Calculated properties

According to DFT-PBEsol, the point defect Sb_S (next to 1 In, 2 Mg and 1 Sc) in InScMgS4 (Imma) (substituted fraction x = 1/16) (remark: doubtful) has a total magnetic moment per cell of 0.117 μ_B and a highest spin moment of any atom of 0.038 μ_B.

At the PET-MAD-S 1.6 (machine-learned potential) level, the neutral point defect Ag_Pt in AgPt2Sc (I4/mmm) (32-atom cell, μ_i = μ_i(pure element)) shows an E_form of 1.2 eV.

According to MACE-MPA-0 (machine-learned potential), Bi2Ge2O7 (C2/m) has a formation energy per atom of -1.7 eV/atom.

According to DFT-HSE06, the neutral point defect Ti_Zn in ZnNiPtTi (I-4m2) (supercell size: 32 atoms) (remark: doubtful: the average over energy may be far from the value at the Fermi level itself, and can even change the other way) has a near-Fermi-level density of states (DOS, window half-width ≈ 0.4 eV) of 0.271 states/eV per atom.

According to DFT-r2SCAN, Pb4Rh4TiHf3Li4 (P-43m) has an average volume per atom of 17 Å3/atom.

According to DFT-HSE06, the (001) surface plane of OsSi2 (Cmce) (10.3-Å-thick slab) has a work function Φ of 4.9 eV.

At the DFT (LDA) level, a slab model of the (100) surface of MoW (approx. thickness 8 Å, Ta instead of the outermost Mo) shows a near-Fermi-level density of states (DOS, window half-width ≈ 0.2 eV) of 0.932 states/eV per atom.

At the HSE06+D3(BJ) level, the neutral point defect V_Mo (next to 4 S and 2 Se) in Mo3WS3Se5 (Cm) (24-atom cell, μ_i = μ_i(pure element)) (remark: doubtful: it includes the strain energy of another functional's geometry) shows an E_form of 6.6 eV.

At the AM05 level, the point defect Si_Sb in Ag2Na4PSb (Amm2) (substituted fraction x = 1/4) shows a total magnetic moment per cell of 0.919 μ_B and a highest spin moment of any atom of 0.125 μ_B.

According to DFT-HSE06, the (110) surface plane of CuRh4 (I4/m) (12.6-Å-thick slab) has a work function Φ of 4.7 eV.

According to HISS, the (11-20) surface plane of SnGe4Se4Te (R3m) (8.0-Å-thick slab) has a calculated electronic band gap of 1.4 eV.

According to DFT-PBEsol, Y2CaTe3 (Immm) has a near-Fermi-level density of states (DOS, window half-width ≈ 0.2 eV) of 0.448 states/eV per atom.